Simulation summary

gaseous GeMeCl3, name: trichloro(methyl)germane | ωB97X-D3(BJ) | Ge-C distance 1.922 Å | Ge-Cl distance (center to ligand) 2.128 Å | C-Ge-Cl angle 112 degrees | Cl-Ge-Cl angle 107 degrees
gaseous GeMeCl⁻, doublet, anion of: chloro(methyl)germanium | ωB97X-D3(BJ) | Ge-C distance 2.032 Å | Ge-Cl distance 2.356 Å | C-Ge-Cl angle 93 degrees